Computed values

[r²SCAN] HfO₂ (polar orthorhombic, Pca2_1) co-doped with Al on 6.25% and Sc on 6.25% of cation sites, with charge-compensating vacancies on 3.12% of the O sublattice, 0 GPa, Hf₂₈Al₂Sc₂O₆₂ quasirandom supercell, single configuration, single domain, 1-axis on the long axis, 3-axis on the polarization vector as defined from cubic fluorite (remark: not checked against measurements; uncertain, as one strain is very soft): d31 = 7.7 pm/V, d32 = -14.1 pm/V, d15 = -13.1 pm/V, d24 = 63.1 pm/V
[r²SCAN] Mg and Ta co-doped wurtzite AlN (33.3% and 16.7% of cation sites, respectively), stress-free, Al₂₄Mg₁₆Ta₈N₄₈ SQS supercell, one configuration, monodomain (remark: the same calculation in r2SCAN+rVV10 missed its lab check; uncertain, as one strain is very soft): d31 = -10.1 pm/V, d15 = -1.9 pm/V
[r²SCAN] ZrO₂ (polar orthorhombic, Pca2_1) co-doped with Y on 6.25% and Ti on 3.12% of cation sites, with charge-compensating vacancies on 1.56% of the O sublattice, 0 GPa, Zr₂₉Y₂TiO₆₃ quasirandom supercell, single configuration, single domain, 1-axis on the long axis, 3-axis on the polarization vector as defined from cubic fluorite (remark: not checked against measurements; uncertain, as one strain is very soft): d31 = -6.4 pm/V, d32 = -3.2 pm/V, d15 = -4.6 pm/V, d24 = 9.5 pm/V
[r²SCAN] Be,O-codoped wurtzite Al₀.₆₇Sc₀.₃₃N with 8.33% of the cation sites occupied by Be and 8.33% of the anion sites by O, stress-free, Al₂₈Sc₁₆Be₄N₄₄O₄ SQS supercell, one configuration, monodomain (remark: the same calculation in r2SCAN+rVV10 missed its lab check; uncertain, as one strain is very soft): d31 = -7.0 pm/V, d15 = -2.0 pm/V
[LDA] Ca and Ta co-doped wurtzite GaN (25% and 12.5% of cation sites, respectively), stress-free, Ga₃₀Ca₁₂Ta₆N₄₈ SQS supercell, one configuration, monodomain (remark: the same calculation in r2SCAN+rVV10 missed its lab check): d31 = -5.0 pm/V, d15 = -10.3 pm/V
[GGA-PBEsol] polar orthorhombic (Pca21) ZrO2 with Sc on 9.38% of the cation sites and V on 9.38% of the cation sites, stress-free, one quasi-random Zr26Sc3V3O64 cell, single domain, axis 1 the long one and 3 along the polarization as counted from fluorite (remark: not checked against measurements): d31 = -2.5 pm/V, d32 = -2.1 pm/V, d15 = -11.7 pm/V, d24 = 3.8 pm/V
[r2SCAN+rVV10] Li and Ta co-doped wurtzite GaN (12.5% and 12.5% of cation sites, respectively), stress-free, Ga₃₆Li₆Ta₆N₄₈ SQS supercell, one configuration, monodomain (remark: this method missed its lab check): d31 = -1.4 pm/V, d15 = -2.7 pm/V
[HSE06] polar orthorhombic (Pca21) ZrO₂ with Ba on 6.25% of the cation sites and W on 6.25% of the cation sites, 0 GPa, Zr₂₈Ba₂W₂O₆₄ quasirandom supercell, single configuration, single domain, 1-axis on the long axis, 3-axis on the polarization vector as defined from cubic fluorite (remark: not checked against measurements; the polar phase is strongly distorted; uncertain, as one strain is very soft): d31 = -31.2 pm/V, d32 = 10.1 pm/V, d15 = -12.9 pm/V, d24 = 31.7 pm/V
[LDA] N-substituted o-Hf₀.₅Zr₀.₅O₂ (Pca2₁, polar) with N on 6.25% of anion sites and compensating vacancies on 3.12% of O sites, 0 GPa, Hf₁₆Zr₁₆O₅₈N₄ quasirandom supercell, single configuration, single domain, 1-axis on the long axis, 3-axis on the polarization vector as defined from cubic fluorite (remark: not checked against measurements; the polar phase is strongly distorted): d31 = 24.1 pm/V, d32 = -11.1 pm/V, d15 = 2.3 pm/V, d24 = 24.2 pm/V
[r²SCAN] wurtzite GaN with B on 16.7% of the cation sites, stress-free, one quasi-random Ga40B8N48 cell, single domain (remark: the same calculation in r2SCAN+rVV10 missed its lab check): d31 = -0.8 pm/V, d15 = -1.6 pm/V
[r2SCAN+rVV10] wurtzite GaN with 4.17% Sb on the cation sublattice, stress-free, Ga₄₆Sb₂N₄₈ SQS supercell, one configuration, monodomain (remark: this method missed its lab check): d31 = -1.0 pm/V, d15 = -2.9 pm/V
[LDA] polar orthorhombic (Pca21) ZrO2 with Tm on 12.5% of the cation sites and compensating vacancies on 3.12% of the O sites, stress-free, one quasi-random Zr28Tm4O62 cell, single domain, axis 1 the long one and 3 along the polarization as counted from fluorite (remark: not checked against measurements; the polar phase is strongly distorted): d31 = 4.0 pm/V, d32 = -3.3 pm/V, d15 = 1.5 pm/V, d24 = 15.6 pm/V